## Rb2TlPa3Se8 (Cm)
r2SCAN+rVV10 results
atomic volume: 35.0 A^3/atom

## In4Pd2RhBa (R-3m, rhombohedral)
r2SCAN results
atomic volume: 23.2 A^3/atom

## GaSeF (Pnnm, orthorhombic)
r2SCAN+rVV10 results
atomic volume: 19.1 A^3/atom

## EuGd2O4 (Fd-3m)
r2SCAN results
atomic volume: 17.1 A^3/atom

## Co2MgY2 (Immm, orthorhombic)
r2SCAN results
atomic volume: 20.2 A^3/atom

## Y5GeP4 (I4/m, tetragonal)
r2SCAN results
atomic volume: 23.4 A^3/atom

## HoCdRhO4 (Imma)
r2SCAN results
atomic volume: 13.4 A^3/atom

## Np3PaRb2O12 (P-1, triclinic)
r2SCAN+U results
atomic volume: 19.7 A^3/atom

## WV3Zr2 (R-3m, rhombohedral)
r2SCAN results
atomic volume: 17.1 A^3/atom

## Ni6ZrHf (P63/mmc, hexagonal)
r2SCAN results
atomic volume: 12.7 A^3/atom

## ZrCuSiAs-type LaMnAsO (P4/nmm)
r2SCAN results
atomic volume: 19.2 A^3/atom

## Hf3Al2N (P4132)
r2SCAN results
atomic volume: 16.1 A^3/atom